We ran r2SCAN meta-GGA on allabogdanite (Fe2P) and found that its magnetic polarization (J = μ_0M) from r2SCAN is 1.07 T.
When WFe7C [I-4m2] is calculated with r2SCAN meta-GGA, the magnetic polarization (J = μ_0M) from r2SCAN is 1.80 T.
We ran r2SCAN meta-GGA on TaFe3 [P4/mmm] and found that its magnetic polarization (J = μ_0M) from r2SCAN is 1.18 T.
When Sc2Hf2Fe5Co3 [No. 187] is calculated with r2SCAN meta-GGA, the magnetic polarization (J = μ_0M) from r2SCAN is 0.88 T.
We ran r2SCAN meta-GGA on FeCoPt2 [No. 123] and found that its magnetic polarization (J = μ_0M) from r2SCAN is 1.27 T, its self-consistent r2SCAN anisotropy field is 15.3 T, its self-consistent r2SCAN energy-product limit is 321 kJ/m³ and its κ (magnetic hardness, r2SCAN, self-consistent) is 2.45.
We ran r2SCAN meta-GGA on MnFeSn4 [P4/nbm] and found that its magnetic polarization (J = μ_0M) from r2SCAN is 0.00 T.
We ran r2SCAN meta-GGA on WFe [No. 221] and found that its magnetic polarization (J = μ_0M) from r2SCAN is 0.83 T.
We ran r2SCAN meta-GGA on Rh2CoSb [No. 139] and found that its magnetic polarization (J = μ_0M) from r2SCAN is 0.44 T, its self-consistent r2SCAN anisotropy field is 5.2 T, its self-consistent r2SCAN energy-product limit is 39 kJ/m³ and its κ (magnetic hardness, r2SCAN, self-consistent) is 2.41.